At the ωB97M-V/SMD//B3LYP-D4 with no outer waters level, aqueous [Ru(C3H4N2)3(H2O)3]³⁺ (octahedral, doublet, ligand bound by 3 ring N, protonated at ring N ×3; ligand, in any protonation state: imidazole) shows an intrinsic atomic orbital charge on Ru of 1.28 e, a mean intrinsic atomic orbital charge per imidazole ligand of 0.37 e, a mean intrinsic atomic orbital charge per water ligand of 0.20 e, an intrinsic atomic orbital charge on the most positive H of 0.447 e and a spin population on Ru of 0.93.